Compound, Symmetry, Theory, Incompressibility [GPa]
Y5Ni2Sb, I4/mcm, r²SCAN, 67